{"formula": "rhombohedral Pb₃Si₅", "sg": "R3m, no. 160", "xc": "PBE", "average DOS within approximately ±0.2 eV of the Fermi level [states/eV per atom]": 0.102}
{"formula": "rhombohedral MoPBr", "sg": "R3m, no. 160", "case": "nanosheet, 2L", "xc": "LDA", "average DOS within approximately ±0.2 eV of the Fermi level [states/eV per atom]": 0.539}
{"formula": "monoclinic ordered NiPS₁.₅Te₁.₅", "sg": "Cm, no. 8", "xc": "rev-vdW-DF2", "remark": "doubtful", "average DOS within approximately ±0.2 eV of the Fermi level [states/eV per atom]": 0.391}
{"formula": "NiAuSn8", "sg": "C222", "case": "(010) surface, 5.7 Å film", "xc": "LDA", "remark": "doubtful: the k-mesh, or the interpolation on it, may be too coarse", "average DOS within approximately ±0.2 eV of the Fermi level [states/eV per atom]": 0.196}
{"formula": "PtAgCu3", "sg": "R3m", "case": "(11-20) surface, 8.2 Å film", "xc": "AM05", "remark": "doubtful", "average DOS within approximately ±0.2 eV of the Fermi level [states/eV per atom]": 0.460}
{"formula": "orthorhombic Hf₄CN", "sg": "Cmmm, no. 65", "xc": "PBE", "average DOS within approximately ±0.2 eV of the Fermi level [states/eV per atom]": 0.466}
{"formula": "orthorhombic Ag₂PdSn", "sg": "Pmmn, no. 59", "case": "(100) facet, 9.3-Å-thick slab", "xc": "LDA", "average DOS within approximately ±0.2 eV of the Fermi level [states/eV per atom]": 0.366}
{"formula": "tetragonal RuCuAl₄", "sg": "P4/mmm, no. 123", "xc": "PBE", "average DOS within approximately ±0.2 eV of the Fermi level [states/eV per atom]": 0.464}
{"formula": "L21 LuAu₂In", "case": "(110) facet, 4.9-Å-thick slab", "xc": "r²SCAN", "average DOS within approximately ±0.2 eV of the Fermi level [states/eV per atom]": 0.541}
{"formula": "orthorhombic TiCoCu₂", "sg": "Pmmm, no. 47", "xc": "LDA", "average DOS within approximately ±0.2 eV of the Fermi level [states/eV per atom]": 0.673, "mean carrier speed at the Fermi energy [10⁵ m/s]": 3.029, "spin polarisation in the vicinity of the Fermi level [%]": -18.72, "largest local magnetic moment (spin contribution) [μB]": 0.332}
{"formula": "ZrN", "case": "(10-10) slab, ~8 Å thick, outermost N replaced by C", "xc": "PBE", "average DOS within approximately ±0.2 eV of the Fermi level [states/eV per atom]": 0.391}
{"formula": "froodite (Bi₂Pd)", "case": "(010) facet, 6.4-Å-thick slab", "xc": "PBE", "average DOS within approximately ±0.2 eV of the Fermi level [states/eV per atom]": 0.552}